{"compound": "V4SnC2Se(11-20) surface", "space_group": "P-6m2, #187", "system": "7.7 Å film", "method": "HSE06", "remark": "doubtful: it includes the strain energy of another functional's geometry", "surface energy [J/m2]": 1.84}
{"compound": "NaNiO2(010) surface", "space_group": "Pmmn, #59", "system": "4.5 Å film", "method": "r2SCAN", "remark": "doubtful: the average over energy may be far from the value at the Fermi level itself, and can even change the other way", "density of states within about 0.2 eV of the Fermi level [states/eV per atom]": 0.374}
{"compound": "PbSn4Se5", "space_group": "C2/m, #12", "system": "neutral Pb-on-Se antisite defect (next to 2 Pb and 4 Sn), 30-atom cell", "method": "PBEsol", "computed gap between filled and empty levels [eV]": 0.000}
{"compound": "Co13Pt3", "space_group": "P-6m2", "system": "Fe substituting for Pt (site 1 of 2), 1 in 9", "method": "PBEsol", "density of states within about 0.4 eV of the Fermi level [states/eV per atom]": 1.032, "spin polarisation near the Fermi level [%]": -55.53, "net spin moment of the cell [μB]": 70.77, "largest spin moment on one atom [μB]": 2.671}